DFT results

r2SCAN predicts that NiPdTe (Pnma) (axes b < c < a) has a lattice constant a of 8.368 Å, a length of lattice vector b of 3.801 Å and a lattice constant c of 6.273 Å.
harmonic transition-state theory on rev-vdW-DF2 predicts that the reaction MoCl5* → MoCl4* + Cl* on Mo(110) (remark: this method missed its lab check on barriers; the path may rise further; it probably has a faster way to split; only an estimate, as no saddle converged; further bonds break past the saddle) has a log10 of the forward rate constant in s⁻¹ at 200 °C of 12.5, a log10 of the forward rate constant in s⁻¹ at 300 °C of 12.5, a log10 of the forward rate constant in s⁻¹ at 400 °C of 12.4, a base-10 logarithm of the per-site reverse rate constant in s⁻¹ at 300 °C and unit coverages of 0.7 and a reactive sticking coefficient at 300 °C (log10) of 0.0.
transition-state theory on r²SCAN+rVV10 gives the reaction [C5H7O2]* + Hf(NMe2)4 → NMe2* + [C5H7O2]Hf(NMe2)3* (Hf(NMe2)4 = tetrakis(dimethylamido)hafnium) at a full inhibitor layer of acetylacetone (enol) (bound by Hacac + OH* → C5H7O2* + H2O; 3.3 per nm²), less one molecule per cell, on amorphous HfO2 with 6.7 OH per nm² (1.19 nm² cell, gas at 10 Pa) (remark: not checked against measurements; from a constrained structure, not a true saddle; one patch of a glass that a learned potential made; other bonds change too; the constraint may raise the top; the product can fall back, so it assumes a further step that takes 1 s; with estimated vibrations) a log10 of the site-normalised net rate (s⁻¹) at 150 °C, parallel reactions not considered of -21.2, a log10 of the site-normalised net rate (s⁻¹) at 250 °C, parallel reactions not considered of -21.1 and a log10 of the site-normalised net rate (s⁻¹) at 350 °C, parallel reactions not considered of -21.0.
HSE06-D3(BJ)//r²SCAN+rVV10 with a CCSD(T) cluster correction gives the reaction SnCl2(g) + H* → SnHCl2* (insertion in a surface bond) at a surface Ge atom on H-terminated Ge(110) (1.36 nm² cell) (remark: not checked against measurements) an activation barrier relative to the adsorbed state of 1.59 eV, an energy of the transition state above the separated reactants of 0.91 eV and a ΔE‡_rev of 1.61 eV.
r²SCAN with semicore states predicts that a Zn atom (bonded to 4 O at 1.90 to 2.04 Å) in low-density amorphous InGaZnO$_4$ (5.53 g/cm³) (defect-free, quenched sample 1) (remark: such values missed their lab check; a learned potential made the glass) has a C_Q(⁶⁷Zn) of -20.6 MHz.
HISS predicts that $\mathrm{Au_{i}}$ in α-Al$_2$O$_3$ (net spin 0 μB at charge +1 and 1 μB at charge 0, in a metastable form at charge +1) (remark: one charge is never the lowest (negative U); from an extrapolated curve; such barriers missed their lab check, and real ones can be far lower) has a classical barrier for electron capture at charge state +1 (configuration-coordinate diagram) of 0.34 eV.
PBEsol ΔSCF on r²SCAN+rVV10 geometries predicts that a C atom (in C6H18N3Sn; bonded to 3 H and N; one of 6 alike) of reacted Sn(NMe2)4 (split into C6H18N3Sn (on Ti) and C2H6N (on Ti)) on clean TiN(100) slab (coverage 0.86 per nm²) (remark: its lab check passed, but had no case like this; other products may be lower; the hole is probably overscreened in this small cell) has a binding energy of the C 1s photoemission line (zero at the Fermi level, calibrated using one measured line) of 286.02 eV.
HSE06 ΔSCF on r²SCAN geometries gives an O atom (neighbours Ga at 1.96 Å (which has 5 O), Ga at 2.02 Å (5 O), In at 2.14 Å (5 O), Ga at 2.24 Å (6 O)) in amorphous indium-gallium oxide (1:2 In:Ga) (defect-free, quenched sample 1) (remark: not checked against measurements; a learned potential made the glass) a XPS chemical shift ΔE$_b$ of the O 1s level relative to its mean in the defect-free film of 0.48 eV.
CCSD(T)//ωB97X-D3(BJ) gives the gas-phase dissociation B(SiH3)Cl2 → BCl2 + SiH3 (remark: not checked against measurements) a bond dissociation energy at 0 K of 3.66 eV.
PBEsol predicts that rutile-phase TiO$_2$ ((111) film strained 25% of the way to the lattice of SnO2, space group C2, the ideal rutile cell's axes a ≤ b, single domain at 0 K and fixed strain) (remark: the same calculation in r2SCAN+rVV10 missed its lab check; its symmetry isn't settled; undoped rutile TiO2 comes out much too soft) has a lowest principal static dielectric constant of 181, an intermediate principal value of the static permittivity tensor of 188 and a max. principal static k-value of 910.
scalar-relativistic r²SCAN gives the Mg–S pair (neutral atoms, isolated) (lowest electronic state found, spin-unrestricted) (remark: spin-contaminated, so the true ground state's may differ) an excess of α over β electrons at an interatomic distance of 0.125 Å of 0.00, an excess of α over β electrons at an interatomic distance of 0.15 Å of 0.00 and an excess of α over β electrons at an interatomic distance of 0.3 Å of 0.00.
HSE06 (partly with r²SCAN force constants) + T-matrix and Boltzmann transport predicts that $\mathrm{Ti_{Si}}$ in 4H-SiC (4H polytype, quasi-cubic (k) Si site, neutral, 1e20 defects/cm³, 300 K, relaxation-time approximation) (remark: the same calculation in r2SCAN missed its lab check; from a small supercell, whose images affect the defect strongly) has a frequency below which phonons contribute 50% of κ$_L$ of 3.3 THz and a phonon mean free path at 50% cumulative thermal conductivity of 1200 nm.